r²SCAN+rVV10 gives a surface Hf atom (bonded to 6 O, and to O of the adsorbate; 1.5 Å below the adsorbate-free surface's top heavy atom; one of 2 alike) beside intact adsorbed acetylacetone (enol) on hydroxylated monoclinic HfO2(-111), with 2.3 terminal OH and 2.3 bridging OH per nm² (coverage 0.76 per nm²) (remark: at best metastable, as a reacted form is lower; a bond of the surface opens) a Hf-O bond length (min) of 2.06 angstrom, a longest Hf–O bond of 2.23 angstrom and a d(Hf–O_ads) of 2.09 angstrom.